Computed values

Task: estimate the PBEsol on r2SCAN+rVV10 geometries result for a short-circuited Pt(111)/wurtzite AlN(0001)/Pt(111) capacitor (8 cation planes thick, fcc Pt strained to fit the film, abrupt single-domain model, with 1/3 N removed and 1/3 O added for each outermost cation at its top interface) (remark: not checked against measurements; an electrode reconstructed).
Answer: difference in electron barrier height averaged over both contacts (upward minus downward polarisation) -0.33 eV and E_up − E_down per unit area 0.18 J/m2

Q: What does rev-vdW-DF2 on r2SCAN+rVV10 geometries give for the reaction W-O + HCl → W-Cl + H-O of one molecule with one W-O bond in amorphous WO3 (at one 1.69 Å bond picked as typical, with the attacked W bonded to 5 O, and the leaving O to 1 W) (remark: barely checked against measurements; a learned potential made the glass; its cells are open ones, with large voids; probably about 0.2 eV too low, to judge by coupled cluster on molecules; the search is unsure in glasses with a metal; the attacked bond doesn't fully break)?
A: The energy of the activated complex relative to the free gas and the bare glass is 0.64 eV and the activation energy E_a from the lowest-energy pre-reaction state at the bond is 0.46 eV.

Q: What does ωB97M-V//r2SCAN+rVV10 give for the reaction Al* + 3 F* + 2 CF3COOH(g) → Al vacancy + AlF(CF3COO)2(g) + 2 HF(g) at a top Al atom (originally bonded to 3 F and 3 O) on (0001) surface of fluorinated α-Al2O3, 10.2 F atoms/nm² (in a rebuilt form of the surface, 1.37 nm² cell) (remark: r2SCAN+rVV10 missed its lab check on which materials etch; the surface has many rebuilt forms, and lower ones may exist)?
A: The ΔE_rxn per atom removed (overall reaction) is 4.60 eV.

Task: estimate the TASK on r2SCAN+rVV10 geometries result for a shorted metal-ferroelectric-metal structure of Pca2_1 Hf0.5Zr0.5O2(001) with Ti-terminated TiN(111) as top and bottom electrodes (8 cation planes thick, ordered alloy, rock-salt TiN strained to fit the film, single domain, polarization counted from cubic fluorite, with Si in place of all the outermost cations at its top interface, polarized away from the top interface) (remark: not checked against measurements; an interface reacted; the film became distorted at an interface; the reference film became distorted at an interface).
Answer: change in electron barrier height at the top interface relative to the stoichiometric interface 0.63 eV

Q: What does HSE06 hybrid DFT give for vanadium (V, which isn't a vacancy) on Al's site in CuAu-ordered GaAlAs2 (P-4m2) (an ordered alloy, with the pure elements as reservoirs) (remark: a hybrid suits this metal reservoir poorly; not checked against measurements)?
A: The defect formation enthalpy with the Fermi energy at midgap is 0.63 eV, the most stable charge state with the Fermi level at midgap is 0.00 e, the energy of formation for net charge 0 with the electron chemical potential at the VBM is 0.63 eV and the energy of formation for net charge -1 with the electron chemical potential at the VBM is 2.07 eV.

Task: estimate the ωB97X-D3(BJ) result for gas-phase protolytic ligand exchange between IrCl3 and HN(CH3)2 forming Ir(N(CH3)2)Cl2 and HCl.
Answer: length of the newly formed Ir–N bond in the first product 1.78 angstrom, Mayer's bond order for the new iridium-nitrogen bond in the first-listed product 1.46, Hirshfeld charge of Ir in the first product 0.15 e, H-Cl distance (new bond, second product) 1.28 angstrom and BO_Mayer(H–Cl) of the new bond in product 2 0.99

Q: What does B2GP-PLYP-D3(BJ)//ωB97X-D3(BJ) give for the gas-phase dissociative electron attachment e⁻ + SiCl3(iPr-amd) → SiCl3⁻ + iPr-amd (iPr-amd: N,N'-diisopropylacetamidinato) (remark: not checked against measurements)?
A: The thermochemical threshold at 0 K is 1.55 eV.

Q: What does RPBE give for a Ge-centred dangling bond with Si₂Ge back-bonds near the SiO2/Si0.5Ge0.5(001) interface with Si0.5Ge0.5 at its own relaxed lattice constant (0.9 Å into the Si0.5Ge0.5 from interface 1, total charge 0, reaction: Ge-H → bare Ge + H in a nearby bond) (remark: one path at one site in one model; the same calculation in HSE06 missed its lab check)?
A: The forward reaction barrier is 1.87 eV.

Task: estimate the r2SCAN ΔSCF result for a Zr atom (bonded to 6 O at 2.08 to 2.25 Å and 1 N at 2.72 Å; 1.9 Å from the defect's centre; 2.7 Å into the amorphous ZrO2 from the electrode's outer plane) at an O vacancy (2.0 Å into the amorphous ZrO2 from the electrode's outer plane) in a stack of amorphous ZrO2 between TiN(001) electrodes with 5.2 more O per nm² (remark: atoms' shifts narrowly missed their lab check; one small model of the interface; includes a wider rearrangement of the stack; atoms move off their sites; the defect has rebonded away from its first site; a final state screened by an electron from the metal, up to 1 eV under the poorly screened one; the shift's zero is unsure by a few tenths of an eV).
Answer: Zr 3d binding energy shift with respect to the average in defect-free amorphous ZrO2 at 3–5.5 Å from the metal 0.16 eV

Task: estimate the r2SCAN meta-GGA result for interstitially incorporated Rh in amorphous GeO2 (charge +3, mean over cells' lowest sites) (remark: this method missed its lab check; a learned potential made the glass).
Answer: distance from Rh to its nearest neighbor 1.91 angstrom

Task: estimate the r2SCAN molecular dynamics result for the recoil ejection of NH2 from the surface of NH2,H-passivated GaN(10-10) (1 NH2 per outermost Ga, 1 H per outermost N) (kick along the outward normal to the group NH2 as a whole, which has 1 N-Ga bond to the surface and whose N lies 0.73 Å below the highest atom, 0.99 nm² cell at 0 K, one trajectory after a recoil of 4.192 eV).
Answer: restoring force on NH2 at 7.94 fs 2.96 eV/Å, restoring force on NH2 at 16.9 fs 2.35 eV/Å, restoring force on NH2 at 30.4 fs 1.08 eV/Å, restoring force on NH2 at 48.4 fs 0.47 eV/Å, restoring force on NH2 at 70.9 fs 0.26 eV/Å and restoring force on NH2 at 97.9 fs 0.07 eV/Å

Q: What does harmonic transition-state theory on optB88-vdW//rev-vdW-DF2 give for the reaction Al(CH3CH(CH2)CH3)(acac)* → Al(acac)* + CH3CH(CH2)CH3* on Al/Cu-terminated θ-CuAl2(101) (acac: acetylacetonate) (remark: the same calculation in rev-vdW-DF2 missed its lab check on barriers)?
A: The log10 k_fwd (s⁻¹) at 200 °C is 1.4, the log10 k_fwd (s⁻¹) at 300 °C is 3.4, the log10 k_fwd (s⁻¹) at 400 °C is 4.8 and the base-10 logarithm of the per-site reverse rate constant in s⁻¹ at 300 °C and unit coverages is 9.7.

Task: estimate the ωB97M-V//ωB97X-D3(BJ) result for the gas-phase dissociation CoCp(C4H6)⁺ → Co(C4H6) + Cp⁺ (ligand: butadiene) (remark: not checked against measurements; the double hybrid and the other functionals disagree; a ground state's spin is unsure).
Answer: dissociation energy D_0 5.77 eV

Task: estimate the HSE06 on r2SCAN geometries result for a Ga atom (bonded to 4 O; 3.60 Å from the defect) at interstitial H (charge +1; as a hydroxyl; nearest metals Ga at 2.4 Å, Ga at 2.5 Å, Ga at 2.5 Å, Ga at 2.6 Å and Ga at 3.0 Å) in Ga2O3 (amorphous) (remark: such values missed their lab check; a learned potential made the glass).
Answer: ⁷¹Ga quadrupole coupling constant (C_Q) -8.1 MHz

Task: estimate the PBEsol ΔSCF on r2SCAN+rVV10 geometries result for a Hf atom (in C9H24HfN3; bonded to 3 N, and to 2 O of the surface) of the adsorbed product of the step O-H* + Hf(NEtMe)4 → O-Hf(NEtMe)3* + HNEtMe on hydroxylated wurtzite ZnO(10-10), with 3.0 terminal OH, 3.0 bridging OH and 3.0 H2O per nm² of surface (coverage 0.75 per nm²) (remark: not checked against measurements; the product may have lower forms; less sure for a transition metal in a compound).
Answer: Hf 4f7/2 binding energy minus that of Hf coordinated to 4 N in gas-phase TEMAHf -0.32 eV

Q: What does r2SCAN with semicore states give for an O atom (bonded to 2 Ga and 1 Zn at 1.83 to 1.91 Å) in amorphous ternary oxide containing gallium and zinc in a mole ratio of 2 to 1 (defect-free, quenched sample 3) (remark: such values missed their lab check; a learned potential made the glass)?
A: The C_Q (e²qQ/h) of ¹⁷O is 6.70 MHz.